Q: What does DFT-PBEsol give for CN$_{5}$Ti$_{6}$ in P$\bar{3}$1m?
A: The bulk modulus K is 288 GPa.

Task: estimate the HSEsol result for BrTeY in P4/nmm (constrained to the YTeCl lattice).
Answer: calculated band gap 1.09 eV

Task: estimate the DFT-HSE06 result for the Cu-Rh-Al compound CuRh$_{2}$Al in Fm$\bar{3}$m.
Answer: DOS near E$_{F}$ (about ±0.2 eV) 0.477 states/eV per atom and mean Fermi velocity ⟨v$_{F}$⟩ 7.076 10⁵ m/s

Q: What does SevenNet-0 (machine-learned potential) give for lanthanum platinum arsenide (LaPtAs) in I4$_{1}$md?
A: The average volume per atom is 23.0 Å3/atom.

Q: What does DFT-r2SCAN give for AlHNNa in P6$_{3}$mc (remark: without LO-TO splitting)?
A: The maximum zone-center phonon frequency (no LO-TO splitting) is 1665 cm-1.

Q: What does PET-MAD-S 1.6 (machine-learned potential) give for CsRbLiInH6 in P3m1 (-0.8% biaxial strain in the (0001) plane)?
A: The strain energy is 0.297 meV/atom and the ⟨σ$_{∥}$⟩ (tension positive) is -0.357 GPa.

Task: estimate the PET-OMat-S (machine-learned potential) result for silver strontium antimonide (Ag$_{4}$SrSb$_{2}$) in R$\bar{3}$m.
Answer: wavenumber of the lowest-lying optical phonon at the Brillouin zone centre (negative if imaginary) 43.91 cm-1

Q: What does vdW-DF-C09 give for GePb$_{2}$Si in I2$_{1}$2$_{1}$2$_{1}$?
A: The DOS near E$_{F}$ (about ±0.4 eV) is 0.219 states/eV per atom.

Q: What does MACE-MPA-0 (machine-learned potential) give for the Ti-Mn-Ru compound Ti$_{2}$Mn$_{2}$Ru in R$\bar{3}$m (remark: doubtful: it relaxed to a cell whose proportions differ from the given one's by over 8%)?
A: The Voigt–Reuss–Hill shear modulus is 42.21 GPa, the E$_{Hill}$ is 116.9 GPa, the C11 is 273.3 GPa, the C12 is 116.0 GPa, the C13 is 115.2 GPa and the C33 is 280.8 GPa.

Task: estimate the MACE-MPA-0 (machine-learned potential) result for zirconium manganese oxide (Zr$_{3}$MnO) in Pm$\bar{3}$m.
Answer: average volume per atom 18.2 Å3/atom

Task: estimate the DFT-PBEsol result for the Pt-In compound Pt$_{3}$In$_{4}$ in Cmmm.
Answer: wavenumber of the lowest-lying optical phonon at the Brillouin zone centre (negative if imaginary) 53.54 cm-1, total EPC strength λ 0.336 and electronic mean free path at T = 300 K 11.60 nm

Task: estimate the DFT-HSE06 result for B20 AlPt (+3.6% strain along [111], no Poisson relaxation).
Answer: DOS near E$_{F}$ (about ±0.2 eV) 0.165 states/eV per atom, strain energy 16.92 meV/atom and uniaxial stress (tension positive) 10.01 GPa

Task: estimate the DFT-PBEsol result for W2MoSi6 in Fmmm.
Answer: formation energy from the elements -0.50 eV atom⁻¹

Task: estimate the DSH result for HgZn3Te3S in Cm.
Answer: calculated band gap 1.36 eV

Q: What does DFT-HSE06 give for Al$_{2}$INaS$_{3}$ in Cm (-1.5% isotropic strain within the (001) plane)?
A: The calculated band gap is 3.44 eV.

Q: What does DD-PBE0 give for Ag$_{2}$BiBr$_{2}$I$_{4}$Tl in P1 (constrained to the Na$_{2}$TlBiI$_{4}$Br$_{2}$ lattice)?
A: The calculated band gap is 3.31 eV.

Task: estimate the DFT-r2SCAN result for scandium silver sulfide (ScAgS$_{2}$) in P$\bar{4}$2$_{1}$m.
Answer: average volume per atom 19.4 Å3/atom

Q: What does DFT-r2SCAN give for In$_{2}$O$_{8}$SbW in Cmmm?
A: The average volume per atom is 12.3 Å3/atom.

Q: What does DFT-PBEsol give for Ga2S2Te in Cc (-1.5% uniaxial strain along [100])?
A: The calculated lowest direct band-gap energy E$_{dir}$ is 1.620 eV.

Task: estimate the MS1 result for TaNbSi2As2 in P4mm.
Answer: average volume per atom 15.9 Å3/atom

Q: What does GW (G0W0@HSE06) give for AsBSi$_{2}$ in I$\bar{4}$2d (+0.75% isotropic strain within the (001) plane)?
A: The calculated lowest direct band-gap energy E$_{dir}$ is 0.761 eV.

Task: estimate the DFT-HSE06 result for Br$_{2}$PtS in P2$_{1}$/m (-2% isotropic strain within the (100) plane).
Answer: calculated band gap 2.14 eV

Task: estimate the HSE06@PBE result for CsO in Immm.
Answer: calculated lowest direct band-gap energy E$_{dir}$ 3.509 eV

Task: estimate the DFT (LDA) result for the Au-Sn compound AuSn in P2$_{1}$/m.
Answer: wavenumber of the lowest-lying optical phonon at the Brillouin zone centre (negative if imaginary) 49.35 cm-1

Q: What does r2SCAN+SOC give for the Rb-Au-Bi compound Rb$_{2}$AuBi in Cmcm (remark: doubtful)?
A: The hole effective mass m$_{h}$* harmonically averaged over directions is 0.732 m₀.

Q: What does DFT-r2SCAN give for hafnium niobium arsenide (HfNbAs) in P4/nmm?
A: The DOS near E$_{F}$ (about ±0.2 eV) is 0.535 states/eV per atom, the free-carrier plasma energy averaged over all directions is 4.317 eV, the ħω_p,ab is 4.699 eV, the unscreened plasma frequency along c is 3.429 eV, the bulk resistivity × MFP, directional mean is 14.57 10⁻¹⁶ Ω m² and the ρ$_{0λ}$ within the basal plane is 13.02 10⁻¹⁶ Ω m².

Q: What does DFT-r2SCAN give for the Ag-Al compound AgAl$_{7}$ in Pmmm?
A: The a is 2.842 angstrom, the lattice constant b is 3.995 angstrom, the unit-cell edge length c is 11.40 angstrom, the crystallographic density D$_{x}$ is 3.808 g/cm^3 and the avg. NN distance r$_{NN}$ is 2.823 angstrom.

Q: What does SOGGA give for tantalum tungsten nitride (TaW$_{2}$N$_{3}$) in R32?
A: The bulk modulus K is 399 GPa.

Q: What does DFT-HSE06 give for F$_{2}$Fe$_{2}$OPb$_{2}$S$_{2}$ in I4/mmm ((001) biaxial strain, ε$_{∥}$ = -3%, ε$_{⊥}$ = 0)?
A: The maximum local spin moment is 3.426 μ_B, the strain energy is 24.08 meV/atom and the ⟨σ$_{∥}$⟩ (tension positive) is -8.246 GPa.

Task: estimate the DFT-PBEsol result for Mg5ZnTe6 in P31m.
Answer: hole effective mass m$_{h}$* harmonically averaged over directions 0.395 m₀, Voigt–Reuss–Hill shear modulus 12.43 GPa, E$_{Hill}$ 33.67 GPa, largest normal-mode wavenumber at the simulation cell's Brillouin-zone center 258.9 cm-1, enthalpy of mixing ΔH$_{mix}$ from the P63mc end members ZnTe and MgTe 7.151 meV/atom and ν (Hill average) 0.354

Q: What does PET-MAD-S 1.6 (machine-learned potential) give for Hg4S2SeTe in I-42m?
A: The C44 is 19.59 GPa, the ν (Hill average) is 0.375, the polycrystalline P-wave velocity is 2.937 km s⁻¹, the aggregate shear-wave velocity V$_{S}$ is 1.315 km s⁻¹ and the Θ$_{D}$ (elastic) is 143.3 K.

Task: estimate the DFT-r2SCAN result for AlB2-type BaGa$_{2}$.
Answer: crystallographic density D$_{x}$ 5.310 g/cm^3, avg. NN distance r$_{NN}$ 2.903 angstrom and mean interatomic distance between gallium and its 3 nearest neighbouring atoms 2.546 angstrom